According to r2SCAN meta-GGA, trigonal Fe<sub>7</sub>Mn<sub>3</sub> [P3m1, #156] (+4.5% shear strain between [0001] and [11-20]) has an electronic density of states near the Fermi level (within about 0.2 eV) of 1.206 states/eV per atom, a total energy per atom referenced to zero strain of 10.63 meV atom⁻¹ and a tangential stress of 7.379 GPa.
At the rSCAN level, tetragonal Co<sub>3</sub>RhZr<sub>4</sub> [P4/mmm, #123] shows an electronic density of states near the Fermi level (within about 0.2 eV) of 1.048 states/eV per atom.
At the DFT (PBEsol) level, tetragonal FeTa<sub>5</sub> [P4/mmm, #123] shows an electronic density of states near the Fermi level (within about 0.2 eV) of 0.821 states/eV per atom, a spin polarization near E<sub>F</sub> of 5.24 %, an isotropic shear modulus μ (Hill approximation) of 69.13 GPa, a modulus of elasticity (Hill average) of 187.5 GPa, a C11 of 305.5 GPa and a C12 of 186.4 GPa.
According to optB88-vdW+SOC, tetragonal CoTaW<sub>6</sub> [P4/mmm, #123] has an electronic density of states near the Fermi level (within about 0.2 eV) of 0.733 states/eV per atom, a maximum atom-resolved spin moment of 1.232 Bohr magnetons and a magnitude of the largest atomic orbital magnetic moment of 0.142 Bohr magnetons.
At the r²SCAN+D3(BJ) level, RuCl2F6 [R-3] (remark: doubtful: the average over energy may be far from the value at the Fermi level itself, and can even change the other way) shows an electronic density of states near the Fermi level (within about 0.2 eV) of 0.633 states/eV per atom.
According to revTPSS, rhombohedral La<sub>4</sub>PTe<sub>3</sub> [R-3m, #166] has an electronic density of states near the Fermi level (within about 0.2 eV) of 0.512 states/eV per atom.
At the r2SCAN meta-GGA level, orthorhombic CdOZr<sub>3</sub> [Cmcm, #63] shows an electronic density of states near the Fermi level (within about 0.2 eV) of 0.561 states/eV per atom, an isotropic shear modulus μ (Hill approximation) of 70.10 GPa, a modulus of elasticity (Hill average) of 178.4 GPa, a ν (Hill average) of 0.273, a polycrystalline longitudinal sound velocity of 5.533 km/s and a S-wave velocity of the polycrystalline material of 3.093 km/s.
According to optB86b-vdW, tetragonal CoNi<sub>5</sub> [P4/mmm, #123] (+1.5% biaxial strain in the (001) plane) has an electronic density of states near the Fermi level (within about 0.2 eV) of 1.426 states/eV per atom, a spin polarization near E<sub>F</sub> of -76.61 % and a maximum atom-resolved spin moment of 1.663 Bohr magnetons.